[HSE03] Al5PAs4 (Imm2): calculated E_g^dir = 1.945 eV
[LDA] Cu2CrSe4 (I-42m) (remark: doubtful: the gap is so narrow that the bands may be crossed or inverted): calculated E_g^dir = 0.365 eV
[HSE06] Sc2NbVO8 (I-4m2): calculated E_g^dir = 4.666 eV
[HSE06] ordered Cd2Ge0.5Si0.5O4 (P2/m), (010)-plane biaxial strain: +1.6%: calculated E_g^dir = 2.184 eV
[HSE12s] SiSn (P4122): calculated E_g^dir = 0.430 eV
[GW (G0W0 from r2SCAN)] Cd5Pb3S7Te (Cm): calculated E_g^dir = 2.818 eV, median photon energy hν for optical transitions = 5.729 eV
[HSE06] YAlCu2O2Se2 (P4mm), with the lattice vectors of YScCu2O2Se2 (remark: doubtful): calculated E_g^dir = 0.902 eV
[LDA] Li2Ba2BiSb (Imma), +2% biaxial strain parallel to (001), zero out-of-plane strain: calculated E_g^dir = 0.577 eV